Computed values

Within r2SCAN+D3(BJ), monoclinic GeH₂Br₂ (dibromogermane) (C2/c) is found to have a computed energy gap of 4.48 eV.
rhombohedral Ag₂ZrWO₆ (R3) was studied in M06-HF, where its computed energy gap equals 10.70 eV.
orthorhombic Ta₂InSe₂S₂ (Imm2) was studied in DFT (LDA), where its computed energy gap equals 0.00 eV.
monoclinic W₂Nb₂C₃ (C2/m) (at the lattice parameters of Ta₂Nb₂C₃) was studied in DFT-PBEsol, where its computed energy gap equals 0.00 eV.
In2PbCl2Br2 (C2/m) (-2.4% biaxial strain in the (001) plane) was studied in DFT-HSE06, where its computed energy gap equals 2.32 eV.
monoclinic CaK₂I₄ (C2/m) was studied in GW (G0W0@r2SCAN), where its computed energy gap equals 6.16 eV.
tetragonal CaWSe₄ (I4₁/a) was studied in GW (G0W0@r2SCAN), where its computed energy gap equals 1.33 eV.
Within DFT-HSE06, tetragonal La₂MnIr₃P₄ (P4̄m2) is found to have a computed energy gap of 0.00 eV.